Simulation summary

Crystal	Symmetry	Case	Method	Remark	Result
SrCrNiP2	I-4m2	neutral Cr vacancy, 25-atom cell	PBEsol	-	density of states within about 0.4 eV of the Fermi level 0.514 states/eV per atom; spin polarisation near the Fermi level -1.98 %; net spin moment of the cell 1.118 μB; largest spin moment on one atom 0.297 μB
Sc4CuC2Sb	P-6m2	Sn substituting for Sb, 1 in 4	r²SCAN	doubtful: the cells may differ in a second way, such as a distortion that only some of them made, so their differences needn't come from the stated change	density of states within about 0.4 eV of the Fermi level 0.472 states/eV per atom
ZnLaCa	I4mm	-	optB88-vdW	-	density of states within about 0.4 eV of the Fermi level 0.995 states/eV per atom
theta-manganese mononitride	I4/mmm	Ni_Mn, 1/16 substitution	PBEsol	-	density of states within about 0.4 eV of the Fermi level 0.562 states/eV per atom; spin polarisation near the Fermi level 6.78 %; largest spin moment on one atom 2.744 μB